Simulation summary

## TlPb (R-3m), thallium-site gallium (Ga_Tl), Ga doping level: 6.25%
PBE results
density of states within about 0.4 eV of the Fermi level: 0.385 states/eV per atom

## ordered Zr₀.₅Hf₀.₅Si (P2₁/m), silicon-site germanium (Ge_Si) (next to 3 Hf, 2 Si and 4 Zr), site fraction 1/16
r²SCAN results
density of states within about 0.4 eV of the Fermi level: 0.262 states/eV per atom

## LaBi₃ (Pm-3m)
PBEsol results
remark: doubtful
density of states within about 0.4 eV of the Fermi level: 0.534 states/eV per atom

## Zr₃VC₄ (Pm-3m)
optB88-vdW results
density of states within about 0.4 eV of the Fermi level: 0.399 states/eV per atom